First-principles data

r²SCAN gives Cr3Si-type PtV3 a formation energy of -0.5 eV/atom.
r²SCAN gives AlGeO5Y (Pbam, #55) an electronic permittivity by r2SCAN of 3.65.
r²SCAN+rVV10 gives P4O9 (R-3c) a volume of 12 Å³/atom.
r²SCAN predicts that the (10-12) surface of MgPtCd (P63/mmc) has a work function of 4.2 eV.